Simulation summary

According to r2SCAN ΔSCF on r2SCAN+rVV10 geometries, an O atom (in C2H7InNO; bonded to H and In) of the adsorbed product of the step O-In(NMe2)2* + H2O → O-In(NMe2)(OH)* + HNMe2 (earlier: In(NMe2)3 monomer binds at O-H and loses NMe2 as HNMe2) on ZnO(0001) (wurtzite, hydroxylated, 5.6 bridging OH/nm²) (at a coverage of 0.92/nm²) (remark: its lab check passed, but had no case like this; the slab has an unscreened polarization field; the slab's own field lowers the top's lines by roughly 0.2 eV against the substrate's; the product may have lower forms) has an O 1s BE (vs. E_vac of the adsorbate-free surface, one-point calibration to experiment) of 534.10 eV, a ΔBE(O 1s) vs. the substrate peak of 0.83 eV and an initial-state contribution to the O 1s core-level shift relative to the substrate peak of -0.59 eV.
According to PBEsol ΔSCF on r2SCAN+rVV10 geometries, a surface O atom (bonded to 2 H and Hf; donating an H bond to O; 0.1 Å above the adsorbate-free surface's top heavy atom) beside reacted 2,2,6,6-tetramethyl-3,5-heptanedione (enol) (split into C11H19O2 (on Hf) and H (on O)) on hydroxyl-covered monoclinic HfO2(-111) with OH densities of 2.3 nm⁻² (terminal) and 2.3 nm⁻² (bridging) (at a coverage of 0.57/nm²) (remark: its lab check passed, but had no case like this; other products may be lower) has an O 1s BE (vs. E_vac of the adsorbate-free surface, one-point calibration to experiment) of 539.15 eV and a ΔBE(O 1s) vs. the substrate peak of 3.81 eV.
At the HSE06 ΔSCF on r2SCAN+rVV10 geometries level, an O atom (bonded to H and C; donating an H bond to O) of intact adsorbed hexafluoroacetylacetone (enol) on pristine p(2×2)-reconstructed Ge(100) with buckled dimers (at a coverage of 0.78/nm²) (remark: its lab check passed, but had no case like this) shows an O 1s BE (vs. E_vac of the adsorbate-free surface, one-point calibration to experiment) of 537.24 eV.
At the PBEsol ΔSCF on r2SCAN+rVV10 geometries level, a surface O atom (bonded to H and Si; donating an H bond to Br; 1.3 Å below the adsorbate-free surface's top heavy atom) beside reacted HBr (split into CH3Br (with CH3 from the slab, with no bond to the surface) and H (on O)) on OCH3-functionalized α-cristobalite SiO2(101) (4.9 groups/nm²) (at a coverage of 0.61/nm²) (remark: its lab check passed, but had no case like this; other products may be lower) shows an O 1s BE (vs. E_vac of the adsorbate-free surface, one-point calibration to experiment) of 537.11 eV and a ΔBE(O 1s) vs. the substrate peak of 0.25 eV.
At the PBEsol ΔSCF on r2SCAN+rVV10 geometries level, an O atom (bonded to N) of intact adsorbed NO on bare Cu(100) (coverage 0.99 per nm²) shows a binding energy of the O 1s photoemission line (zero at the Fermi level, calibrated using one measured line) of 530.25 eV.
According to PBEsol ΔSCF on r2SCAN+rVV10 geometries, a surface O atom (bonded to 2 Al, and to Al of the adsorbate; accepting an H bond from O; 0.1 Å above the adsorbate-free surface's top heavy atom) beside the adsorbed product of the step O-H* + AlH3(NEtMe2) → O-AlH2(NEtMe2)* + H2 on hydroxylated α-Al2O3(0001) termination with 15.3 μ-OH/nm² (at a coverage of 0.73/nm²) (remark: its lab check passed, but had no case like this; the product may have lower forms) has an O 1s BE (vs. E_vac of the adsorbate-free surface, one-point calibration to experiment) of 534.11 eV and a ΔBE(O 1s) vs. the substrate peak of -0.24 eV.
According to PBEsol ΔSCF on r2SCAN+rVV10 geometries, a surface O atom (bonded to H and Ga, and to Ga of the adsorbate; donating an H bond to O; 1.7 Å below the adsorbate-free surface's top heavy atom) beside the adsorbed product of the step O-Ga(NMe2)2* + H2O → O-Ga(NMe2)(OH)* + HNMe2 (earlier: Ga(NMe2)3 monomer binds at O-H and loses NMe2 as HNMe2) on OH-terminated amorphous InGaZnO4 (6.9 OH nm⁻²) (at a coverage of 0.86/nm²) (remark: its lab check passed, but had no case like this; one small patch, and a learned potential made the glass; the surface is metastable, as it has a lower form; the product may have lower forms) has an O 1s BE (vs. E_vac of the adsorbate-free surface, one-point calibration to experiment) of 536.15 eV and a ΔBE(O 1s) vs. the substrate peak of 1.50 eV.
At the HSE06 ΔSCF on r2SCAN+rVV10 geometries level, an O atom (bonded to Ru, and to Ti of the surface; one of 2 alike) of intact adsorbed RuO4 on clean anatase TiO2(101) (at a coverage of 0.86/nm²) (remark: its lab check passed, but had no case like this; less sure, as electrons probably drifted into a level that the hole pulls down) shows an O 1s BE (vs. E_vac of the adsorbate-free surface, one-point calibration to experiment) of 538.25 eV and a ΔBE(O 1s) vs. the substrate peak of 2.61 eV.
According to r2SCAN ΔSCF on r2SCAN+rVV10 geometries, an O atom (in CO; bonded to C; one of 2 alike) of the adsorbed product of the step W(CO)5* → W(CO)4* + CO* (earlier: W(CO)6 dissociates at its bond to CO) on adsorbate-free Co(0001) (at a coverage of 1.19/nm²) (remark: its lab check passed, but had no case like this; the product may have lower forms) has a binding energy of the O 1s photoemission line (zero at the Fermi level, calibrated using one measured line) of 530.80 eV.
According to HSE06 ΔSCF on r2SCAN+rVV10 geometries, a surface O atom (bonded to 3 Zr, and to Zr of the adsorbate; 1.0 Å below the adsorbate-free surface's top heavy atom) beside the adsorbed product of the step O-Zr(NMe2)3* → O-Zr(NMe2)(NMeCH2)* + HNMe2 (earlier: Zr(NMe2)4 binds at O-H and loses NMe2 as HNMe2) on hydroxyl-covered monoclinic ZrO2(-111) with a bridging OH density of 4.5 × 10¹⁴ cm⁻² (at a coverage of 0.75/nm²) (remark: its lab check passed, but had no case like this; the product may have lower forms) has an O 1s BE (vs. E_vac of the adsorbate-free surface, one-point calibration to experiment) of 534.92 eV and a ΔBE(O 1s) vs. the substrate peak of 0.29 eV.
According to HSE06 ΔSCF on r2SCAN+rVV10 geometries, a surface O atom (bonded to 3 Cu, and to Al of the adsorbate; 0.4 Å below the adsorbate-free surface's top heavy atom) beside reacted AlMe2Cl (split into CH3AlCl (on Cu and O) and CH3O (with O from the slab, with no bond to the surface)) on clean (111) surface of Cu2O (at a coverage of 0.81/nm²) (remark: its lab check passed, but had no case like this; another termination may be more stable; the surface is metastable, as it has a lower form; other products may be lower) has an O 1s BE (vs. E_vac of the adsorbate-free surface, one-point calibration to experiment) of 536.28 eV and a ΔBE(O 1s) vs. the substrate peak of 0.61 eV.
At the r2SCAN ΔSCF on r2SCAN+rVV10 geometries level, a surface O atom (bonded to H, and to In of the adsorbate; accepting 2 H bonds from O, donating an H bond to O; 1.3 Å above the adsorbate-free surface's top heavy atom) beside reacted InMe3 (split into C2H7InO (with OH from the slab, with no bond to the surface) and CH3 (on Si)) on Si(111) with OH chemisorbed on all top-layer Si atoms, one per atom (at a coverage of 0.87/nm²) (remark: its lab check passed, but had no case like this; an idealized termination; other products may be lower) shows an O 1s BE (vs. E_vac of the adsorbate-free surface, one-point calibration to experiment) of 535.62 eV.